First-principles data

With r²SCAN, we obtain for NbO2F (P2_12_12_1) a mh* along a of 3.9 m₀, a hole eff. mass (c direction) of 5.9 m₀ and an effective hole mass parallel to b of 16 m₀.
With r²SCAN, we obtain for the Ag-Al compound AgAl4 (I4/mmm) an average volume of silver atoms by Bader partitioning of 19.9 Å3 and an average volume of aluminum atoms by Bader partitioning of 15.2 Å3.
With r²SCAN+rVV10, we obtain for UB2O6 (C2/c) an electron occupation of the 2p subshell per oxygen atom of 4.6 and an O 2p-band center vs. VBM (occupied states) of -2.71 eV.
With r²SCAN, we obtain for Au3ZnAl (Cmcm) a plasma energy ħω_p of 7.92 eV, a square root of the mean-square Fermi velocity of 13.3 ×10⁵ m/s, a ρ·λ of 10.6 ×10⁻¹⁶ Ω m², a smallest intraband plasma frequency of 7.82 eV, a highest plasma frequency ωp in any direction of 7.98 eV and a ρλ product along the best axis of 10.4 ×10⁻¹⁶ Ω m².